First-principles data

[r2SCAN molecular dynamics] bare TiN(100) modified by O replacing N (1.4 per square nanometre), recoil ejection of O from the surface, O sitting 0.14 Å below the top atom, 5-fold coordinated to substrate Ti, one run after a 8.929 eV kick straight out along the normal, lateral cell area 0.71 nm², 0 K: O kinetic energy perpendicular to the surface at 5.25 fs = 8.39 eV, O kinetic energy perpendicular to the surface at 10.77 fs = 7.17 eV, O kinetic energy perpendicular to the surface at 15.81 fs = 5.76 eV, O kinetic energy perpendicular to the surface at 22.83 fs = 3.82 eV, O kinetic energy perpendicular to the surface at 31.69 fs = 2.29 eV, O kinetic energy perpendicular to the surface at 41.08 fs = 1.47 eV
[r2SCAN molecular dynamics] (110)-oriented tungsten with 10.6 × 10¹⁴ oxygen atoms/cm² added to its bare surface, recoil ejection of O from the surface, outermost surface O, 3-fold coordinated to W, one run after a 7.486 eV kick straight out along the normal, lateral cell area 0.85 nm², 0 K: O kinetic energy perpendicular to the surface at 5.9 fs = 5.67 eV, O kinetic energy perpendicular to the surface at 13.4 fs = 2.73 eV, O kinetic energy perpendicular to the surface at 24.58 fs = 1.29 eV, O kinetic energy perpendicular to the surface at 37.37 fs = 0.73 eV, O kinetic energy perpendicular to the surface at 58.37 fs = 0.44 eV